## the reaction CH3CH(CH3)OH* → CH3CH(CH2)OH* + H* on Rh(111) precovered with 9.9 CO per nm², 1.01 nm² cell
r2SCAN+rVV10//rev-vdW-DF2 results
remark: the same calculation in rev-vdW-DF2 missed its lab check on clean surfaces' barriers; any barrier to entering the layer is left out; the slab's lower magnetic state isn't used
energy of the transition state relative to the gas-phase reactant: -0.29 eV

## reaction Cu(iPr-amd)* → Cu(CH3CH(CH2)NC(CH3)NCH(CH3)CH3)* + H* on Al-terminated θ-CuAl2(001) precovered with 3.8 CH3 per nm², 1.83 nm² cell, iPr-amd: N,N'-diisopropylacetamidinate
RPBE//rev-vdW-DF2 results
remark: the surface itself rearranges; the search may have missed a lower arrangement of the layer
energy of the transition state relative to the gas-phase reactant: -0.69 eV
energy of the transition state less that on the clean surface, both relative to the gas: 0.59 eV

## the reaction SiI3N(C(CH3)(NCH3))(CH3)* → SiI2N(C(CH3)(NCH3))(CH3)* + I* on Si-terminated MnP-type RhSi(011) (axes b < a < c)
RPBE//rev-vdW-DF2 results
energy of the transition state relative to the gas-phase reactant: 0.53 eV

## SiHF3* dissociation to SiF3* + H* on Si-terminated PtSi(011) (cell axes ordered b < a < c)
RPBE//rev-vdW-DF2 results
energy of the transition state relative to the gas-phase reactant: 0.54 eV

## *SiH4 → *SiH3 + *H on Mo(110) predosed with fluorine to 7.1 atoms nm⁻², 1.12 nm² of surface per periodic cell
optB88-vdW//rev-vdW-DF2 results
remark: the same calculation in rev-vdW-DF2 missed its lab check on clean surfaces' barriers; the layer rearranges into a higher form than its reference, and a lower one may exist
energy of the transition state relative to the gas-phase reactant: -1.53 eV

## the reaction cyclo[CH2CH2CH2CHCH]* → cyclo[CH2CH2CHCHCH]* + H* on Si-terminated CoSi2(111)
RPBE//rev-vdW-DF2 results
energy of the transition state relative to the gas-phase reactant: 1.02 eV

## the reaction HF* → F* + H* on Ru(0001) precovered with 3.9 CO per nm², 1.02 nm² cell
rev-vdW-DF2 results
remark: this method missed its lab check on clean surfaces' barriers; any barrier to entering the layer is left out
energy of the transition state relative to the gas-phase reactant: 0.12 eV

## the reaction SiF2* → SiF* + F* on Si-terminated C54-TiSi2(111) precovered with 17.6 Si per nm², 1.36 nm² cell
r2SCAN+rVV10//rev-vdW-DF2 results
remark: the same calculation in rev-vdW-DF2 missed its lab check on clean surfaces' barriers; the layer has a lower arrangement that the search missed; the barrier may be far too high, as the path may not begin at the reactant's lowest pose; the surface itself rearranges; the layer rearranges into a lower form than its reference; the search may have missed a lower arrangement of the layer
energy of the transition state relative to the gas-phase reactant: -1.30 eV
energy of the transition state less that on the clean surface, both relative to the gas: -0.31 eV

## the reaction SiI3OC(CH3)(CHC(CH3)(O))* → acac* + SiI3* on Co/Si-terminated CoSi(100), acac: acetylacetonate
rev-vdW-DF2 results
remark: this method missed its lab check; only an estimate, as no saddle converged; further bonds break past the saddle
energy of the transition state relative to the gas-phase reactant: -2.16 eV

## reaction Ir(EtCp)(cod)* → Ir(cyclo[CCH2CH2CHCHCH2CH2CH])(EtCp)* + H* on Ir(111) precovered with 7.4 O per nm², 1.61 nm² cell, cod: 1,5-cyclooctadiene
r2SCAN+rVV10//rev-vdW-DF2 results
remark: the same calculation in rev-vdW-DF2 missed its lab check on clean surfaces' barriers; any barrier to entering the layer is left out
energy of the transition state relative to the gas-phase reactant: -0.55 eV

## reaction Mo(N(CH3)2)4* → Mo(CH3NCH2)(N(CH3)2)3* + H* on Si-terminated tetragonal MoSi2(112) precovered with 15.7 Si per nm², 1.65 nm² of surface per periodic cell
r2SCAN+rVV10//rev-vdW-DF2 results
remark: the same calculation in rev-vdW-DF2 missed its lab check on clean surfaces' barriers; the barrier may be too high, as the path starts above the reactants' lowest state; the layer rearranges into a lower form than its reference; the search may have missed a lower arrangement of the layer; the layer is metastable
energy of the transition state relative to the gas-phase reactant: -1.84 eV

## surface reaction SiBrI3(a) → SiBrI2(a) + I(a) on the Si termination of TiSi(210) (unit cell axes b < c < a)
optB88-vdW//rev-vdW-DF2 results
remark: the same calculation in rev-vdW-DF2 missed its lab check; it probably has a faster way to split; further bonds break past the saddle
energy of the transition state relative to the gas-phase reactant: -2.37 eV

## dissociation of adsorbed H2O2 into adsorbed OOH and H on W(110)
r2SCAN+rVV10//rev-vdW-DF2 results
remark: the same calculation in rev-vdW-DF2 missed its lab check; probably too high; only an estimate, as no saddle converged; a reactant or product has no intact minimum
energy of the transition state relative to the gas-phase reactant: -1.65 eV

## dissociation of adsorbed SiCl2(CH3)2 into adsorbed SiCl(CH3)2 and Cl on Ni(111)
RPBE//rev-vdW-DF2 results
remark: further bonds break past the saddle
energy of the transition state relative to the gas-phase reactant: 1.29 eV

## dissociation of adsorbed BHI2 into adsorbed BI2 and H on Cu(111)
RPBE//rev-vdW-DF2 results
remark: only an estimate, as no saddle converged
energy of the transition state relative to the gas-phase reactant: 0.52 eV

## surface reaction cyclo[CH(CH3)CH2CH2CH2CH2](ads) → cyclo[C(CH3)CH2CH2CH2CH2](ads) + H(ads) on Al3Sc(111) with mixed Al/Sc termination
RPBE//rev-vdW-DF2 results
energy of the transition state relative to the gas-phase reactant: 1.79 eV